Computed values

compound, symmetry, case, method, remark, result
Hf (hafnium), "P6_3/mmc, No. 194", Bi substituting for Hf at the I2 intrinsic stacking fault on (0001), r2SCAN, this method missed its lab check, Δγ per 1% of sites (dilute random solution estimate) -36.6 mJ/m²
"aqueous cleavage of the Si-C bond of Si(OH)3-CH2NH2 (a cluster model of a low-k film, as made or after a plasma) by F⁻", -, "microsolvated by 3 extra waters, 1 mol/L etchant, associative route", ωB97M-V/C-PCM//B3LYP-D4, this method missed its lab check, Gibbs free energy barrier at 25 °C (largest rise from the reactants or any preceding minimum) 106.3 kJ mol⁻¹; log10 of the Eyring rate constant per bond (s⁻¹) at 25 °C and 1 M etchant -5.8
"thermal ALD of NiAl on Al/Ni-terminated NiAl(110) from Ni(tmeda)Cl2, then AlCl3, then H2", -, "doses: 10 Pa for 2 s then 100 Pa for 10 s then 100 Pa for 10 s, with 5 s purges, tmeda: tetramethylethylenediamine", a mean-field microkinetic model on rev-vdW-DF2 (worse than guessing on published processes), "this model missed its lab check; the model has no sink for the precursor's carbon, so any that stays limits growth; self-limited growth, off the film's composition, with solid C favoured; not yet steady", net growth per cycle of aluminum at a deposition temperature of 200 °C 0.00 atoms/nm²; net growth per cycle of nickel at a deposition temperature of 200 °C 0.19 atoms/nm²
reaction Mo((CH3)3CN)2Cl2* + AlH3* → Mo((CH3)3CN)2Cl* + AlH3Cl* on Mo(110), -, -, harmonic transition-state theory on rev-vdW-DF2, "this method missed its lab check on barriers; a lower path, on which other bonds change too, may exist; the barrier may be far too high, as the path may not begin at the reactant's lowest pose", "log10 of the forward rate coefficient in s⁻¹ per surface site at 200 °C, for unit coverages of the reactants 4.2; log10 of the forward rate coefficient in s⁻¹ per surface site at 300 °C, for unit coverages of the reactants 5.5; log10 of the forward rate coefficient in s⁻¹ per surface site at 400 °C, for unit coverages of the reactants 6.4"
Si2N2O/Si(001), -, Si atom (bonded to 4 Si at 2.30 to 2.53 Å; 1.3 Å into the Si from the interface) in a stack, HSE06 ΔSCF, atoms' shifts narrowly missed their lab check; one small model of the interface; the frozen core made Si's shifts 12% too large in test molecules, Si 2p chemical shift from the average binding energy in the bulk-like region of the elemental Si -0.17 eV
amorphous InGaZnO4 generated with a cooling rate of 270 K/ps, -, "O atom (bonded to 1 In, 1 Ga and 1 Zn at 1.84 to 2.04 Å), non-defective cell, melt-quench realization 1", HSE06 on r2SCAN geometries, such values missed their lab check; a learned potential made the glass, ¹⁷O C_Q 6.05 MHz
"freestanding ZrO2 membrane with (110) faces and 8 cation layers, derived from the monoclinic P21/c polymorph", -, "εxx = εyy = -3%, clean slab", r2SCAN+rVV10, this method missed its lab check, "bulk-referenced out-of-plane strain between cation planes 1 and 2 (labeled from the surface, two-face average) -14.8 %; bulk-referenced out-of-plane strain between cation planes 2 and 3 (labeled from the surface, two-face average) 7.5 %; bulk-referenced out-of-plane strain between cation planes 3 and 4 (labeled from the surface, two-face average) -5.0 %; bulk-referenced out-of-plane strain between cation planes 4 and 5 (labeled from the surface, two-face average) 3.0 %"
4H-silicon carbide, -, "argon at an interstitial site, Δμi = 0 for all elements, relative to the elemental phases", r2SCAN with HSE06 band edges, a lower state may be missing; not checked against measurements, ΔHf (EF = E_VBM + Eg/2) 13.59 eV; stable charge state q at midgap EF 1 e
gas-phase reaction MoOCl4 + SiF(OH)(OSiH3)2 → Mo(OSiF(OSiH3)2)(OH)Cl4, -, second reactant: a molecular model of a silanol beside a fluoride; surface modeled: silica, ωB97X-D3(BJ), -, ΔS of reaction at 1 bar and 298 K -208.2 J/(mol K); zero-point vibrational energy contribution to the heat of reaction 5.6 kJ mol⁻¹
Mn at the coincidence interface of Cu(111) with two sheets of graphene, -, "1 solute per 0.66 nm², 12:13 surface-cell coincidence, twist 16.1°, graphene strain -1.5% and -1.5%", r2SCAN+rVV10, "not checked against measurements; an idealized interface, with no sites tried inside the graphene", free-surface segregation energy from a substitutional site in bulk Cu (negative if bound) (solute on the graphene fracture surface) 3.10 eV
gas-phase oxidative addition Ru(cymene) + NH3 → RuH(cymene)(NH2), -, cymene: p-cymene, ωB97X-D3(BJ), -, N···H distance for the cleaved bond in the product 2.37 Å; Mayer bond order (MBO) of the cleaved N–H bond in the product 0.06; length of the newly formed Ru–N bond in the product 1.90 Å; BO_Mayer(Ru–N) of the new bond in the product 1.04; length of the newly formed Ru–H bond in the product 1.62 Å; BO_Mayer(Ru–H) of the new bond in the product 0.89
α-cristobalite SiO2(101) with 4.9 Q³ silanols/nm², -, "C atom (in C7H9O2Si; bonded to 3 H and O) of the adsorbed product of the step O-SiPh(OMe)2* + H2O → O-SiPh(OH)(OMe)* + MeOH (earlier: SiPh(OMe)3 binds at O-H and loses OMe as MeOH), adsorbed at a surface density of 0.61 × 10¹⁴ per cm²", PBEsol ΔSCF on r2SCAN+rVV10 geometries, not checked against measurements; the product may have lower forms, core-level C 1s binding-energy shift (relative to C bonded to 3 H and O in gaseous SiPh(OMe)3) -0.23 eV
α-alumina, "R-3c, No. 167", "pair made of a substitutional sulfur impurity at the oxygen site and a missing oxygen atom, most stable configuration on the diffusion path", PBEsol, a rival form or path lies close; not checked against measurements, "lowest principal value of the elastic dipole tensor for q = +2, EF = E_VBM (positive = expansive) 10.3 eV; middle eigenvalue of the elastic dipole tensor, charge state +2, EF at the valence band maximum (positive for lattice expansion) 20.3 eV; P1 in the +2 charge state for EF = Ev (elastic dipole principal values ordered P1 ≥ P2 ≥ P3, positive for dilatation of the crystal) 38.6 eV"
rhodium interstitial in amorphous W2C, -, "optimized from starting points in the largest free-volume pockets, avg. over sites", r2SCAN, this method missed its lab check; a learned potential made the glass; the glass settled further at some sites; other atoms move most in some hops; single hops understate the barrier to diffusion, "lowest single-hop migration barrier 2.23 eV; E_sol at the saddle point of the easiest hop, referenced to bulk Rh 2.61 eV"
vapor-phase ligand metathesis of GeCl4 with Al(C2H5)3 giving GeCl3CH2CH3 and Al(C2H5)2Cl, -, -, CCSD(T)//ωB97X-D3(BJ), not checked against measurements, reaction enthalpy ΔHr (298 K) -142.4 kJ mol⁻¹
"loss of one H atom from adsorbed CH2CHCHCHO to the Ru(0001) surface, leaving CH2CHCHCO* and H*", -, -, harmonic transition-state theory on rev-vdW-DF2, this method missed its lab check on barriers, "log10(kf/s⁻¹) at 200 °C 11.4; log10(kf/s⁻¹) at 300 °C 11.7; log10(kf/s⁻¹) at 400 °C 11.9; log10 of the reverse rate coefficient in s⁻¹ per surface site at 300 °C, for unit coverages of the reacting species 7.9"
Si(100)-(2×1) surface with every surface dimer terminated by one H per atom, -, "etch step (*Si)2(*SiH)SiH + HF(g) + H2O(g) → (*Si)(*SiH)SiHF + *SiH + H2O(g) (HF breaking the Si-Si back bond, with H2O as the proton's relay), lateral cell area of 1.18 nm²", r2SCAN+rVV10, not checked against measurements, "total binding energy of the two co-adsorbed molecules before reaction (negative if bound) -0.78 eV; energy of reaction between the separated reactants and the separated products -0.51 eV; ΔE_rxn (separated reactants → adsorbed products, before desorption) -0.86 eV; product desorption energy 0.35 eV"
amorphous In-Ga-Zn oxide (In:Ga:Zn = 1:1:2), -, "In atom (neighbours O at 2.05, 2.09, 2.13, 2.17 and 2.21 Å; nearest metal Zn at 3.03 Å; 4.07 Å from the defect) at an O vacancy (charge +1; the missing O was bonded to 3 In and 1 Zn; nearest metals Zn at 1.9 Å, In at 2.1 Å, In at 2.4 Å, In at 2.7 Å and Zn at 3.6 Å)", HSE06 on r2SCAN geometries, not checked against measurements; a learned potential made the glass; it may ionize in a larger cell; this method's Ga and In couplings were 30 to 70% too small in two measured radicals; the isotropic part lacks core polarization; this form is never the stable one in HSE06, isotropic part of the ¹¹⁵In hyperfine tensor 254 MHz; ¹¹⁵In A-tensor principal value (smallest by absolute value) 249 MHz; principal value of A(¹¹⁵In) with the second-largest magnitude 250 MHz; ¹¹⁵In hyperfine interaction along the principal axis of strongest coupling 262 MHz
bilayer of MoSSe (S-Mo-Se from the bottom) on MoSSe (Se-Mo-S from the bottom) in AbA BaB stacking, -, "bottom-up stacking notation, uppercase anions", LDA, not checked against measurements, "VBM relative to the vacuum level above -4.813 eV; EC − E_vac,top -3.967 eV"
gas-phase dissociative ionization e⁻ + GaCl2(SMe) → GaCl(SMe)⁺ + Cl + 2 e⁻, -, -, r2SCAN-D4//ωB97X-D3(BJ), not checked against measurements, thermodynamic threshold energy at 0 K 11.66 eV
Sc-substituted polar orthorhombic Hf0.5Zr0.5O2 with Sc on 6.25% of cation sites and 1.56% of the O sites vacant to compensate it, -, "epitaxially strained to the (001) plane of the polar phase at 0% biaxial strain, in its own lowest-energy orientation, single Hf15Zr15Sc2O63 SQS", PBEsol, not checked against measurements, "min(apc, bpc, cpc) 5.034 Å; pseudocubic lattice parameter bpc, with apc ≤ bpc ≤ cpc 5.066 Å; longest pseudocubic lattice constant 5.233 Å"
the gas-phase dissociative ionization e⁻ + GeF3(OH) → GeF2(OH) + F⁺ + 2 e⁻, -, -, r2SCAN-D4//ωB97X-D3(BJ), not checked against measurements, thermodynamic threshold energy at 0 K 22.74 eV
"clean Si(001)-2×1, with its top three layers of Ge", -, "reaction SiHCl3(g) → SiHCl2* + Cl* (dissociative adsorption; the two halves go to the two atoms of one dimer) at whichever two nearby dimer atoms give the lowest path (bare Ge and bare Ge), 2.36 nm² cell", HSE06-D3(BJ)//r2SCAN+rVV10, r2SCAN+rVV10 missed its lab check on barriers, "forward reaction barrier from the adsorbed state 0.42 eV; ETS − E(separated reactants) -0.14 eV; reverse barrier height Eb,rev 1.71 eV; overall barrier height, largest energy difference between any state and a later, higher one 0.42 eV"
reaction Mo(N(CH3)2)2* → Mo(N(CH3)2)* + N(CH3)2* on Si-terminated tetragonal MoSi2(112), -, -, harmonic transition-state theory on RPBE//rev-vdW-DF2, no saddle was found on the path, "log10(kf/s⁻¹) at 200 °C 2.8; log10(kf/s⁻¹) at 300 °C 4.7; log10(kf/s⁻¹) at 400 °C 6.1; log10 of the reverse rate coefficient in s⁻¹ per surface site at 300 °C, for unit coverages of the reacting species 3.5"
InAs (indium arsenide), -, "substitutional nitrogen impurity at the arsenic site, neutral charge state", HSE06 (partly with r2SCAN force constants) + T-matrix, not checked against measurements, resonance frequency for phonon scattering 2.6 THz
bare (001) surface of monoclinic WO3, -, "ligand transfer O* + SOCl2 → O-SOCl* + Cl*, which hands Cl to a top W atom (originally bonded to 5 O), lateral cell area of 1.08 nm²", transition-state theory on ωB97M-V//r2SCAN+rVV10, not checked against measurements, "log10 r (r in s⁻¹ per free site) from the gas phase at 1 Torr, 150 °C -1.6; log10 r (r in s⁻¹ per free site) from the gas phase at 1 Torr, 250 °C -1.3; log10 r (r in s⁻¹ per free site) from the gas phase at 1 Torr, 350 °C -1.0; log10 of the rate constant (s⁻¹) from the adsorbed state at 150 °C -0.1; log10 of the rate constant (s⁻¹) from the adsorbed state at 250 °C 2.3; log10 of the rate constant (s⁻¹) from the adsorbed state at 350 °C 3.9"
Sn3ZnZr5, "P6_3/mcm, No. 193", after r2SCAN structural relaxation, r2SCAN + SOC + Boltzmann transport with a constant mean free path, the same calculation in r2SCAN missed its lab check; so anisotropic that a polycrystal's value can lie far from the mean, "ordinary Hall coefficient R0 at 295 K in a weak field parallel to a (negative for electron-like carriers) -3.76 ×10⁻¹⁰ m³/C; initial slope dρ_H/dB of the ordinary Hall resistivity at 295 K for B ∥ c (negative if electron-like) 13.4 ×10⁻¹⁰ m³/C; ordinary Hall coefficient R0 in the weak-field limit at 295 K, averaged over directions (negative for electron-like carriers) 1.95 ×10⁻¹⁰ m³/C"
Bi5K6Zn, "Pmmn, No. 59", "r2SCAN cell and atomic positions, with b > c > a", r2SCAN, "without dispersion, so weakly bound layers or chains may lie too far apart; its Fermi surface is small, so slight doping could change this greatly", "ballistic-limit conductance per cross-sectional area, current crossing the (111) plane 0.0813 ×10¹⁵ S/m²"
methyl-terminated OSG (SiCOH) with Me/Si = 1.0 (Si22C22O33H66 cell), -, "reaction Si-O + HF → Si-F + H-O of one molecule with one Si-O bond, transition structure for one 1.63 Å bond taken as typical, between an attacked Si with 3 O and 1 C nearest neighbours and a leaving O with 2 Si at 133° to the bond", r2SCAN+rVV10, the glass is a bond-switching model, imaginary vibrational frequency with the remaining glass atoms frozen 270 cm-1; distance of the departing oxygen atom from the attacked silicon atom 1.79 Å; Si(attacked)–F(molecule) distance 2.01 Å; internuclear distance r from the transferred H to the F of the attacking molecule 1.32 Å; distance between the leaving O and the transferred H 1.08 Å
"SiH3Cl on the SiCl-modified CoSi2(111) slab (silicon termination, initial SiCl surface density 5.4 per nm²)", -, simulation cell of 1.12 nm² in the surface plane, r2SCAN+rVV10//rev-vdW-DF2, the same calculation in rev-vdW-DF2 missed its lab check on clean surfaces, ΔE_ads (negative for stable adsorption) -0.40 eV; ΔE_ads relative to the clean surface (positive = weaker adsorption) -0.11 eV
TiSi2, Fddd, "H trapped at a vacancy of Si, H next to 1 Si and 2 Ti", r2SCAN, -, q_Bader(H) -0.55 e; Bader atomic volume of hydrogen 6.1 Å3
electron-induced heterolytic dissociation Rh(CO)(NH3) → Rh(NH3)⁻ + CO⁺ in the gas phase, -, -, r2SCAN-D4//ωB97X-D3(BJ), not checked against measurements, thermodynamic threshold energy at 0 K 16.48 eV